{"formula": "SrCaAuO2Cl", "sg": "P2/m, No. 10", "xc": "DFT-LDA", "remark": "doubtful: it includes the strain energy of another functional's geometry", "mixing energy relative to Ca2AuO2Cl and Sr2AuO2Cl in the R-3m structure [meV per atom]": 9.342}
{"formula": "SrCa3Au2O4Cl2", "sg": "Pm, No. 6", "xc": "DFT (r2SCAN)", "mixing energy relative to Ca2AuO2Cl and Sr2AuO2Cl in the R-3m structure [meV per atom]": 8.028}